SrCuIn2Ge (space group I4mm), on the lattice of SrAuIn2Ge
functional: optB88-vdW
density of states within about 0.2 eV of the Fermi energy: 0.244 states/eV per atom

ZrHgTe2 (space group R-3m), on the lattice of ZrHgSe2
functional: DFT (PBEsol)
density of states within about 0.2 eV of the Fermi energy: 0.323 states/eV per atom
mean Fermi velocity ⟨vF⟩: 5.856 10⁵ m/s

scandium zirconium phosphide ScZrP (space group P4/nmm, tetragonal)
functional: r2SCAN meta-GGA
density of states within about 0.2 eV of the Fermi energy: 0.851 states/eV per atom
direction-averaged ωp: 3.566 eV
ab-plane unscreened plasma frequency: 4.049 eV
Drude ħω_p (c-axis component): 2.314 eV
orientation-averaged ρλ product: 12.75 10⁻¹⁶ Ω m²
ρλ perpendicular to the c-axis: 10.07 10⁻¹⁶ Ω m²

CaAg3Ga2 intermetallic (space group Cmmm, orthorhombic)
functional: MS2
density of states within about 0.2 eV of the Fermi energy: 0.336 states/eV per atom